At the HISS level, a vacant Al site (VAl) in θ-Al2O3 (space group C2/m, No. 12) (Al site type: 4 × O at mean 1.77 Å, spin polarization 1 μB at q = -2 and 0 μB at q = -3) (remark: an unsure charge correction; such values missed their lab check) shows a relaxation energy in charge state -2, from the equilibrium geometry of charge state -3 of 1.59 eV, a S (q = -2, from the q = -3 geometry) of 23, a 1D effective phonon energy ħΩ, charge -2, -2/-3 CCD of 63 meV, a relaxation energy in charge state -3, from the equilibrium geometry of charge state -2 of 1.61 eV, a S (q = -3, from the q = -2 geometry) of 22 and a 1D effective phonon energy ħΩ, charge -3, -2/-3 CCD of 68 meV. According to DD-r2SCAN, a vacancy of N next to interstitial H in beta-Si3N4 (space group P63/m) (on the N site with 3 Si neighbours at a mean 1.73 Å, net spin 1 μB at charge +1 and 0 μB at charge 0, in a metastable form at charge 0) (remark: one charge is never the lowest (negative U); a lower electronic state was found; such values missed their lab check) has a relaxation energy in charge state +1, from the equilibrium geometry of charge state 0 of 1.48 eV, a S (q = +1, from the q = 0 geometry) of 37, a 1D effective phonon energy ħΩ, charge +1, +1/0 CCD of 36 meV, a relaxation energy in charge state 0, from the equilibrium geometry of charge state +1 of 1.61 eV, a S (q = 0, from the q = +1 geometry) of 31 and a 1D effective phonon energy ħΩ, charge 0, +1/0 CCD of 47 meV.